Relaxed structures from a DFT study of a Ge dangling bond (backed by three Ge) near the interface of SiO2 on Ge(001)

They can include metastable forms and reference structures, such as a clean host or a free molecule. Learned potentials proposed many of the starting structures, and made any amorphous part.

A reaction's end (Ge96H5O71Si30, charge +1), relaxed in r2SCAN:
202
Lattice="11.3532 0 0 0 11.3532 0 -0.0758 -0.4005 28.642" pbc="T T T"
O 5.625 11.251 0.342
O 0.072 5.638 0.359
Ge 9.835 10.089 0.612
Ge 3.317 3.849 0.8
Ge 6.939 6.871 0.787
Ge 10.277 4.384 0.867
Ge 6.778 1.048 1.017
Ge 4.515 10.049 1.009
Ge 1.947 1.824 1.07
Ge 1.129 6.818 1.158
H 4.862 3.481 1.319
Ge 8.462 5.505 2.147
Ge 11.162 8.592 2.151
Ge 0.027 2.742 2.294
Ge 5.664 8.349 2.293
Ge 8.483 11.22 2.287
Ge 2.864 11.296 2.339
Ge 5.701 2.598 2.537
Ge 2.68 5.513 2.469
Ge 9.829 7.043 3.597
Ge 1.335 9.847 3.638
Ge 9.905 1.318 3.668
Ge 7.118 4.185 3.725
Ge 4.224 6.957 3.712
Ge 7.09 9.772 3.724
Ge 4.173 1.28 3.89
Ge 1.307 4.107 3.882
Ge 8.496 2.712 5.134
Ge 5.649 5.565 5.146
Ge 11.228 5.629 5.121
Ge 2.755 8.402 5.076
Ge 11.309 11.247 5.112
Ge 8.48 8.373 5.151
Ge 5.679 11.197 5.178
Ge 2.762 2.72 5.267
Ge 1.346 7.001 6.544
Ge 4.175 9.797 6.538
Ge 9.901 9.814 6.546
Ge 1.333 1.283 6.604
Ge 7.078 1.298 6.572
Ge 4.234 4.151 6.59
Ge 9.859 4.189 6.559
Ge 7.046 6.984 6.572
Ge 5.642 2.713 7.994
Ge 11.285 2.755 7.965
Ge 2.781 5.576 7.965
Ge 8.444 5.567 8.002
Ge 5.605 8.391 7.957
Ge 11.303 8.411 7.994
Ge 2.77 11.216 7.983
Ge 8.484 11.223 7.976
Ge 4.202 1.28 9.393
Ge 9.883 1.325 9.369
Ge 1.373 4.144 9.397
Ge 7.047 4.14 9.421
Ge 4.2 6.984 9.39
Ge 9.875 6.981 9.418
Ge 1.358 9.827 9.425
Ge 7.025 9.807 9.373
Ge 5.616 -0.144 10.808
Ge 11.287 -0.065 10.806
Ge 2.784 2.699 10.814
Ge 8.47 2.701 10.806
Ge 5.611 5.558 10.813
Ge 11.309 5.556 10.823
Ge 2.8 8.407 10.803
Ge 8.431 8.411 10.816
Ge 7.052 1.266 12.205
Ge 4.218 4.109 12.221
Ge 9.903 4.091 12.224
Ge 1.389 7.003 12.206
Ge 7.008 6.988 12.246
Ge 9.827 9.897 12.196
Ge 1.358 1.303 12.273
Ge 4.198 9.809 12.259
Ge 11.301 8.51 13.514
Ge 5.656 2.661 13.615
Ge 2.808 5.546 13.6
Ge 8.454 5.518 13.57
Ge 2.754 -0.152 13.687
Ge 8.41 -0.105 13.716
Ge 11.297 2.7 13.725
Ge 5.579 8.39 13.714
Ge 9.923 7.002 14.813
Ge 4.19 1.285 15.047
Ge 7.086 4.075 15.01
Ge 1.345 4.23 15.073
Ge 4.141 6.963 15.121
Ge 1.347 9.773 15.126
Ge 9.849 1.285 15.176
Ge 6.98 9.802 15.158
Ge 0.376 6.193 16.21
Ge 3.05 3.019 16.308
Ge 5.494 5.314 16.345
Ge 8.7 8.469 16.28
Ge 8.796 3.077 16.449
Ge 2.234 7.863 16.369
Ge 5.533 -0.102 16.542
Ge 11.017 10.927 16.521
H 9.875 4.146 16.608
O 9.979 9.537 16.834
O 4.224 4.212 16.905
O 6.636 1.001 17.374
O 2.441 2.33 17.83
O 6.481 5.692 17.782
O 10.847 6.052 17.755
O 8.275 7.671 17.786
H 2.525 8.193 17.829
O 4.585 10.44 17.828
O 8.371 2.725 18.14
O 5.699 8.097 18.121
O 11.282 0.008 18.226
Si 6.936 7.094 18.463
Si 7.038 1.947 18.629
O 1.254 4.502 18.723
Si 5.159 9.387 18.93
O 5.868 2.985 18.989
Si 2.203 3.264 19.126
Si 0.137 5.578 19.161
O 8.938 10.59 19.334
Si 10.542 10.736 19.534
O 3.551 3.919 19.695
O 6.395 10.005 19.74
O 0.816 6.862 19.879
O 11.061 9.244 19.872
O 7.273 1.108 19.982
O 4.042 8.885 19.966
Si 5.069 3.741 20.149
O 10.379 4.895 20.097
O 7.256 7.027 20.068
Si 7.626 10.907 20.215
O 1.571 2.401 20.337
O 5.59 5.221 20.452
O 10.837 0.355 20.791
Si 0.49 8.179 20.762
O 9.54 2.618 21.211
Si 6.87 5.875 21.153
Si 9.56 4.232 21.313
O 8.055 4.79 21.274
O 1.848 8.874 21.311
Si 3.388 8.391 21.352
O 3.362 6.767 21.476
O 5.141 2.983 21.581
O 1.663 4.542 21.831
O 7.862 10.637 21.784
Si 10.432 1.446 21.904
Si 1.605 2.895 21.885
O 11.042 7.667 22.085
Si 2.657 5.684 22.465
O 0.355 2.168 22.581
O 4.178 9.072 22.593
O 2.886 2.418 22.731
O 10.292 4.606 22.717
O 6.465 6.373 22.654
Si 4.25 3.268 22.906
O 9.654 0.683 23.103
Si 8.172 0.061 23.167
O 3.857 4.828 23.155
O 7.155 1.295 23.401
O 1.748 6.567 23.477
Si 0.344 7.39 23.546
O 4.839 0.133 23.575
Si 4.337 9.992 23.914
Si 5.778 1.267 24.235
O 5.075 2.715 24.162
Si 9.895 5.146 24.178
O 8.304 5.327 24.153
Si 7.04 6.305 24.176
O 0.602 8.829 24.227
O 10.657 6.544 24.442
O 7.956 10.36 24.375
O 7.526 7.788 24.565
O 2.896 10.154 24.616
O 5.476 9.371 24.9
Si 7.076 9.231 25.118
Si 1.609 9.473 25.29
O 10.215 4.139 25.411
O 6.108 5.719 25.395
O 6.079 1.002 25.817
O 8.281 2.449 26.06
O 0.775 10.551 26.182
O 2.166 8.289 26.254
Si 9.19 3.691 26.579
H 9.649 7.928 26.6
O 7.481 9.275 26.703
Si 6.865 2.059 26.756
Si 6.518 4.975 26.793
O 5.988 3.437 26.874
O 8.149 4.91 26.948
Si 8.644 8.492 27.525
Si 2.442 8.355 27.834
Si 0.794 10.842 27.773
O 9.939 3.237 27.935
O 1.653 0.835 28.04
H 3.569 3.816 28.001
O 5.918 5.747 28.103
O 7.225 1.492 28.219
O 3.949 8.835 28.158
O 10.738 -0.327 28.545
O 2.119 6.923 28.479
O 8.077 7.387 28.543
O 1.458 9.508 28.473

A reaction's end (Ge96H5O71Si30, charge +1), relaxed in r2SCAN:
202
Lattice="11.3532 0 0 0 11.3532 0 -0.0758 -0.4005 28.642" pbc="T T T"
O 0.067 5.66 0.372
O 5.595 11.286 0.358
Ge 9.778 10.141 0.621
Ge 3.749 3.394 0.842
Ge 6.952 6.864 0.777
Ge 10.271 4.398 0.863
Ge 6.705 1.128 1.05
Ge 4.5 10.068 1.015
Ge 1.928 1.783 1.094
Ge 1.063 6.885 1.155
H 3.281 4.915 1.3
Ge 8.442 5.489 2.154
Ge 11.098 8.638 2.171
Ge 0.025 2.752 2.285
Ge 5.684 8.374 2.272
Ge 8.431 11.287 2.282
Ge 5.492 2.723 2.402
Ge 2.849 11.273 2.375
Ge 2.566 5.705 2.661
Ge 9.812 7.032 3.599
Ge 9.895 1.33 3.672
Ge 7.045 4.148 3.672
Ge 1.316 9.843 3.657
Ge 7.102 9.786 3.727
Ge 4.275 7.03 3.769
Ge 4.215 1.261 3.883
Ge 1.32 4.057 3.901
Ge 8.458 2.726 5.104
Ge 11.234 5.632 5.116
Ge 2.742 8.428 5.115
Ge 11.297 11.256 5.12
Ge 5.664 5.555 5.15
Ge 8.478 8.373 5.153
Ge 5.673 11.187 5.186
Ge 2.798 2.679 5.272
Ge 9.844 4.176 6.538
Ge 1.332 1.281 6.61
Ge 7.077 1.294 6.567
Ge 4.232 4.152 6.591
Ge 1.346 6.995 6.558
Ge 7.051 6.981 6.577
Ge 4.186 9.808 6.566
Ge 9.897 9.814 6.551
Ge 5.645 2.713 7.99
Ge 11.276 2.755 7.958
Ge 2.78 5.568 7.972
Ge 8.454 5.567 7.998
Ge 5.605 8.381 7.967
Ge 11.301 8.412 7.999
Ge 2.77 11.222 7.996
Ge 8.48 11.225 7.976
Ge 4.205 1.287 9.399
Ge 9.884 1.321 9.369
Ge 1.364 4.139 9.396
Ge 7.054 4.137 9.416
Ge 4.202 6.975 9.396
Ge 9.876 6.981 9.422
Ge 1.361 9.824 9.43
Ge 7.025 9.806 9.374
Ge 5.617 -0.144 10.809
Ge 11.288 -0.066 10.807
Ge 2.781 2.7 10.815
Ge 8.473 2.698 10.805
Ge 5.617 5.551 10.813
Ge 11.31 5.555 10.825
Ge 2.803 8.403 10.806
Ge 8.431 8.411 10.818
Ge 7.054 1.265 12.204
Ge 4.22 4.107 12.221
Ge 9.904 4.088 12.225
Ge 1.392 7.001 12.207
Ge 7.009 6.986 12.246
Ge 9.828 9.895 12.196
Ge 1.36 1.301 12.274
Ge 4.2 9.807 12.259
Ge 11.304 8.509 13.513
Ge 5.658 2.658 13.614
Ge 2.812 5.545 13.6
Ge 8.455 5.516 13.569
Ge 2.756 -0.154 13.687
Ge 8.413 -0.106 13.716
Ge 11.299 2.699 13.725
Ge 5.581 8.388 13.713
Ge 9.926 7 14.81
Ge 4.193 1.283 15.047
Ge 7.087 4.074 15.008
Ge 1.349 4.228 15.071
Ge 4.144 6.963 15.121
Ge 1.349 9.773 15.126
Ge 9.851 1.285 15.176
Ge 6.982 9.8 15.157
Ge 0.38 6.192 16.205
Ge 3.053 3.018 16.306
Ge 5.495 5.313 16.343
Ge 8.705 8.468 16.276
Ge 8.798 3.077 16.447
Ge 2.236 7.863 16.368
Ge 5.536 -0.104 16.542
Ge 11.02 10.926 16.521
H 9.875 4.147 16.604
O 9.982 9.535 16.831
O 4.226 4.211 16.906
O 6.642 0.996 17.374
O 10.852 6.049 17.75
O 2.445 2.326 17.828
O 6.484 5.69 17.779
O 8.28 7.668 17.78
H 2.525 8.192 17.829
O 4.588 10.438 17.827
O 8.375 2.723 18.138
O 5.705 8.098 18.116
O 11.285 0.005 18.225
Si 6.941 7.093 18.457
Si 7.044 1.944 18.628
O 1.267 4.504 18.715
Si 5.162 9.385 18.928
O 5.872 2.98 18.988
Si 2.207 3.262 19.123
Si 0.144 5.574 19.154
O 8.94 10.585 19.331
Si 10.544 10.731 19.532
O 3.556 3.908 19.7
O 6.397 10.004 19.74
O 0.819 6.858 19.876
O 11.062 9.239 19.87
O 7.279 1.105 19.981
O 4.047 8.878 19.964
Si 5.075 3.736 20.15
O 10.386 4.886 20.086
O 7.261 7.025 20.062
Si 7.63 10.903 20.213
O 1.564 2.401 20.33
O 5.594 5.217 20.448
O 10.838 0.348 20.792
Si 0.492 8.175 20.759
Si 6.876 5.872 21.145
O 9.545 2.613 21.205
Si 9.567 4.228 21.303
O 8.062 4.787 21.263
Si 3.391 8.386 21.349
O 1.851 8.87 21.306
O 3.366 6.761 21.472
O 5.153 2.98 21.583
O 1.666 4.538 21.828
O 7.869 10.632 21.782
Si 10.435 1.443 21.901
Si 1.607 2.891 21.878
O 11.047 7.663 22.082
Si 2.662 5.678 22.462
O 0.359 2.164 22.578
O 6.476 6.372 22.646
O 4.176 9.067 22.592
O 2.891 2.412 22.717
O 10.302 4.603 22.704
Si 4.253 3.261 22.902
O 9.654 0.686 23.102
Si 8.174 0.059 23.164
O 3.861 4.821 23.152
O 7.149 1.287 23.393
O 1.754 6.563 23.475
Si 0.349 7.384 23.543
O 4.834 0.121 23.589
Si 4.341 9.975 23.92
O 8.314 5.316 24.142
Si 5.777 1.258 24.237
O 5.07 2.704 24.162
Si 9.905 5.137 24.168
Si 7.059 6.306 24.164
O 0.606 8.82 24.227
O 10.663 6.536 24.437
O 7.964 10.36 24.374
O 7.557 7.786 24.548
O 2.908 10.122 24.64
O 5.49 9.348 24.889
Si 7.09 9.221 25.108
Si 1.608 9.454 25.302
O 10.23 4.126 25.396
O 6.126 5.732 25.387
O 6.094 0.996 25.816
O 8.313 2.428 26.066
O 0.774 10.54 26.186
O 2.14 8.265 26.275
Si 9.212 3.682 26.571
H 9.682 7.966 26.619
O 7.481 9.26 26.695
Si 6.888 2.049 26.752
O 6.02 3.436 26.832
Si 6.542 4.976 26.777
O 8.172 4.904 26.933
Si 8.648 8.5 27.53
Si 0.776 10.833 27.776
O 9.967 3.246 27.931
Si 2.43 8.358 27.852
H 4.023 3.339 28.044
O 1.648 0.815 28.054
O 5.935 5.734 28.092
O 7.221 1.492 28.222
O 3.931 8.865 28.156
O 10.717 -0.313 28.536
O 2.14 6.931 28.533
O 8.097 7.368 28.526
O 1.422 9.493 28.483

A reaction's end (Ge96H5O71Si30, charge +1), relaxed in HSE06:
202
Lattice="11.3532 0 0 0 11.3532 0 -0.0758 -0.4005 28.642" pbc="T T T"
O 0.046 5.653 0.375
O 5.608 11.251 0.358
Ge 9.852 10.085 0.604
Ge 3.331 3.829 0.828
Ge 6.935 6.874 0.787
Ge 10.273 4.386 0.873
Ge 6.768 1.042 1.012
Ge 4.515 10.039 1.02
Ge 1.945 1.807 1.085
Ge 1.124 6.818 1.147
H 4.893 3.505 1.341
Ge 8.456 5.503 2.145
Ge 11.163 8.588 2.153
Ge 0.027 2.743 2.297
Ge 5.664 8.342 2.304
Ge 8.483 11.216 2.271
Ge 2.858 11.278 2.346
Ge 5.689 2.582 2.549
Ge 2.675 5.517 2.467
Ge 9.82 7.042 3.595
Ge 1.325 9.841 3.646
Ge 9.895 1.318 3.662
Ge 7.108 4.185 3.723
Ge 4.215 6.958 3.717
Ge 7.091 9.775 3.722
Ge 4.153 1.27 3.901
Ge 1.302 4.112 3.884
Ge 8.487 2.712 5.128
Ge 5.639 5.561 5.144
Ge 11.218 5.632 5.119
Ge 2.745 8.399 5.08
Ge 8.475 8.373 5.15
Ge 11.297 11.248 5.11
Ge 5.673 11.194 5.176
Ge 2.751 2.722 5.269
Ge 1.337 6.997 6.546
Ge 4.17 9.793 6.537
Ge 9.894 9.812 6.546
Ge 1.322 1.28 6.603
Ge 7.071 1.297 6.569
Ge 4.227 4.148 6.591
Ge 9.852 4.185 6.555
Ge 7.039 6.98 6.568
Ge 5.635 2.709 7.992
Ge 11.274 2.752 7.963
Ge 2.771 5.571 7.963
Ge 8.435 5.562 7.997
Ge 5.597 8.386 7.954
Ge 11.294 8.408 7.993
Ge 2.763 11.212 7.978
Ge 8.474 11.22 7.973
Ge 4.193 1.276 9.389
Ge 9.873 1.321 9.367
Ge 1.363 4.139 9.393
Ge 7.038 4.136 9.418
Ge 4.192 6.978 9.387
Ge 9.865 6.977 9.413
Ge 1.349 9.823 9.422
Ge 7.015 9.804 9.369
Ge 5.604 -0.148 10.805
Ge 11.277 -0.07 10.803
Ge 2.773 2.693 10.807
Ge 8.459 2.696 10.803
Ge 5.601 5.553 10.809
Ge 11.299 5.551 10.816
Ge 2.79 8.401 10.798
Ge 8.421 8.407 10.809
Ge 7.041 1.261 12.202
Ge 4.207 4.1 12.214
Ge 9.893 4.086 12.219
Ge 1.379 6.996 12.199
Ge 6.998 6.987 12.239
Ge 9.815 9.89 12.19
Ge 1.35 1.299 12.268
Ge 4.183 9.804 12.254
Ge 11.291 8.5 13.505
Ge 5.641 2.654 13.612
Ge 2.795 5.537 13.59
Ge 8.443 5.515 13.56
Ge 2.74 -0.159 13.684
Ge 8.399 -0.113 13.709
Ge 11.286 2.695 13.717
Ge 5.566 8.385 13.703
Ge 9.915 6.994 14.808
Ge 4.176 1.276 15.047
Ge 7.073 4.076 14.998
Ge 1.334 4.221 15.066
Ge 4.129 6.954 15.103
Ge 1.328 9.764 15.118
Ge 6.963 9.797 15.15
Ge 9.842 1.277 15.164
Ge 0.368 6.181 16.205
Ge 3.035 3.011 16.307
Ge 5.477 5.311 16.335
Ge 8.684 8.461 16.266
Ge 8.788 3.074 16.425
Ge 2.224 7.854 16.351
Ge 5.527 -0.103 16.545
Ge 10.999 10.915 16.515
H 9.872 4.143 16.567
O 9.934 9.553 16.816
O 4.217 4.199 16.873
O 6.627 1.005 17.366
O 2.432 2.341 17.835
O 6.437 5.699 17.778
O 10.861 6.036 17.757
O 8.256 7.64 17.753
H 2.523 8.184 17.81
O 4.594 10.444 17.836
O 8.362 2.728 18.111
O 5.704 8.112 18.126
O 11.274 -0.01 18.214
Si 6.923 7.088 18.454
Si 7.044 1.945 18.617
O 1.265 4.506 18.744
Si 5.164 9.395 18.94
O 5.877 2.972 19.004
Si 2.219 3.273 19.134
Si 0.147 5.583 19.168
O 8.949 10.567 19.354
Si 10.55 10.737 19.537
O 3.573 3.935 19.674
O 6.397 10.015 19.749
O 0.817 6.875 19.876
O 11.082 9.259 19.894
O 7.304 1.104 19.961
O 4.052 8.886 19.975
O 10.399 4.905 20.114
O 7.254 7.019 20.054
Si 5.076 3.734 20.155
Si 7.635 10.905 20.217
O 1.616 2.406 20.354
O 5.614 5.201 20.474
O 10.843 0.38 20.773
Si 0.506 8.184 20.772
O 9.552 2.634 21.22
Si 6.888 5.879 21.154
Si 9.58 4.245 21.327
O 8.082 4.811 21.284
O 1.865 8.874 21.318
Si 3.403 8.396 21.362
O 3.377 6.774 21.498
O 5.112 2.97 21.581
O 1.688 4.543 21.843
O 7.86 10.649 21.788
Si 10.442 1.456 21.897
Si 1.623 2.899 21.899
O 11.067 7.671 22.096
Si 2.674 5.687 22.481
O 0.364 2.173 22.576
O 4.192 9.083 22.597
O 10.305 4.61 22.733
O 6.49 6.386 22.652
O 2.883 2.424 22.773
Si 4.25 3.269 22.918
O 9.666 0.684 23.089
Si 8.184 0.066 23.167
O 3.871 4.83 23.169
O 7.17 1.297 23.413
O 1.762 6.564 23.491
O 4.852 0.143 23.577
Si 0.364 7.393 23.556
Si 4.354 10.002 23.914
Si 5.79 1.273 24.238
O 5.093 2.721 24.16
Si 9.908 5.155 24.19
O 8.321 5.346 24.162
Si 7.057 6.32 24.174
O 0.622 8.83 24.235
O 7.977 10.365 24.37
O 10.677 6.548 24.451
O 7.536 7.801 24.562
O 2.915 10.163 24.614
O 5.496 9.387 24.896
Si 7.094 9.242 25.114
Si 1.63 9.484 25.289
O 10.216 4.148 25.424
O 6.124 5.736 25.392
O 6.082 1.017 25.82
O 8.281 2.457 26.076
O 0.798 10.563 26.178
O 2.19 8.305 26.252
Si 9.189 3.699 26.588
H 9.633 7.889 26.61
O 7.503 9.288 26.695
Si 6.859 2.075 26.759
Si 6.522 4.987 26.787
O 5.986 3.454 26.861
O 8.15 4.917 26.953
Si 8.647 8.492 27.527
Si 2.445 8.355 27.832
Si 0.807 10.848 27.767
O 9.93 3.245 27.945
H 3.616 3.774 28.029
O 1.657 0.84 28.05
O 5.926 5.752 28.1
O 7.189 1.516 28.228
O 3.949 8.808 28.185
O 10.75 -0.337 28.534
O 2.091 6.925 28.458
O 1.472 9.516 28.466
O 8.053 7.43 28.571
